{"compound": "Ni₂Au₇", "space_group": "#162", "method": "SevenNet-l3i5 (machine-learned potential)", "average volume per atom [Å³ per atom]": 17.0}
{"compound": "SnGa₂ZnN₄", "space_group": "#6", "method": "HISS", "average volume per atom [Å³ per atom]": 12.2}
{"compound": "Ca3TaO6", "space_group": "C2/m", "method": "MACE-MPA-0 (machine-learned potential)", "enthalpy of formation [eV atom⁻¹]": -2.96}
{"compound": "NiRuMo₂Si₂", "space_group": "#46", "method": "MACE-MPA-0 (machine-learned potential)", "enthalpy of formation [eV atom⁻¹]": -0.09}